DFT results

At the r²SCAN level, interstitial Ga in MgZr4N5 [I4/m] (remark: with one N atom pushed out of its site, with the framework broken) shows an Eb of one added Ga atom of -8.31 eV.

At the r²SCAN level, Ga in an interstitial position in ordered Hf2.5Zr0.5C2 [C2/m] shows an Eb of one added Ga atom of -1.12 eV, a volume change on inserting one Ga atom of 17.5 Å^3 and a change in total magnetization of the cell upon insertion of one Ga atom of 0.00 μ_B.

At the r2SCAN+rVV10 level, Ga in an interstitial position in Pb3SnTe4 [P4/mmm] shows an Eb of one added Ga atom of -1.58 eV, a volume change on inserting one Ga atom of 37.4 Å^3 and a change in total magnetization of the cell upon insertion of one Ga atom of 0.00 μ_B.

At the r²SCAN level, Ga in an interstitial position in Ni8Pd3As4 [Fm-3m] (remark: with the framework broken) shows an Eb of one added Ga atom of -2.27 eV.